The ligand transfer F* + SnCl4 → Cl* + SnFCl3, which hands Cl to a top In atom (originally bonded to 3 O and 3 F) on fluorinated (111) surface of cubic bixbyite In2O3, 3.4 F atoms/nm² (1.78 nm² cell) was studied in r²SCAN+rVV10, where its new chlorine–indium bond length in the product equals 2.62 Å.